First-principles data

tetragonal Ga2Te5 (digallium pentatelluride) [I4/m], (110) surface by r²SCAN+rVV10 -> surface energy 0.33 J m⁻²